First-principles data

With r²SCAN on r²SCAN+rVV10 geometries, we obtain for intact adsorbed Hf(NMe2)4 on Si₀.₅Ge₀.₅(100)-(2×1) with the dangling bond of every dimer atom saturated by one Cl (coverage 0.82 per nm²) (remark: one random arrangement of the alloy; at best metastable, as a reacted form is lower) an adsorbate-induced vacuum level shift relative to the adsorbate-free surface of -1.18 eV.
Calculations on intact adsorbed Ru(EtCp)2 on bare β-Si3N4(0001) (coverage 0.67 per nm²) with r²SCAN on r²SCAN+rVV10 geometries (remark: the surface is metastable, as it has a lower form; partly dissociated, with a bond stretched by over 18%) yield an adsorbate-induced vacuum level shift relative to the adsorbate-free surface of -1.60 eV.
With r²SCAN on r²SCAN+rVV10 geometries, we obtain for reacted InMe3 (split into C2H6In (on Al and F) and CH3 (on Al)) on AlN(0001), with three F for every four top Al atoms (coverage 1.00 per nm²) (remark: the slab has an unscreened polarization field; other products may be lower) an adsorbate-induced vacuum level shift relative to the adsorbate-free surface of -0.45 eV.
With r²SCAN on r²SCAN+rVV10 geometries, we obtain for intact adsorbed SiHMe3 on fluorinated (-111) surface of monoclinic HfO₂ with 18.3 F atoms per nm² (coverage 0.76 per nm²) (remark: the surface is metastable, as it has a lower form; a bond of the surface opens) an adsorbate-induced vacuum level shift relative to the adsorbate-free surface of -0.60 eV.